Calculations on Re at the Cu(111)/TaN(0001) coincidence interface with Ta-terminated WC-type TaN (solute coverage 1 atom per 0.66 nm², 4:3 coincidence cell, 30° rotation, TaN strained -0.6% and -0.6%) with DFT (r2SCAN) (remark: this method missed its lab check; an idealized interface, with no sites tried inside the TaN; the host has moments that may be an artifact; the conductor would break within itself first) yield a Δ(2γ_int) per solute atom in the Rice-Wang model, solute on the TaN fracture surface (negative = embrittling) of 0.32 eV and a change in work of separation per unit area, solute on the TaN fracture surface of 0.08 J m⁻².
Calculations on N solute in the Σ19 (331)/[1-10] symmetrical tilt grain boundary of fcc Cu (A = 1.11 nm² per solute) with RPBE (remark: only its sign in r2SCAN was checked against measurements) yield a Rice-Wang embrittlement energy per solute atom, signed negative for embrittlers and positive for cohesion enhancers, solute not redistributed after cleavage of -0.39 eV.
Calculations on Ta-for-W substitution at the (103)[010] symmetric tilt grain boundary in WSi2 with the C11b structure (A = 1.00 nm² per solute) with DFT (PBEsol) (remark: not checked against measurements) yield a Rice-Wang ΔW_sep per solute, most favorable free-surface site on either side of the fracture (< 0 embrittling) of -0.24 eV.